Computed values

## Ru4Ni (Immm), (110) surface, 8.6 Å film
r²SCAN results
calculated band gap E$_g$: 0.0 eV

## Bi$_2$CdK$_4$ (11-20) (R-3m), film thickness 9.1 Å
HSE06 results
calculated band gap E$_g$: 0.5 eV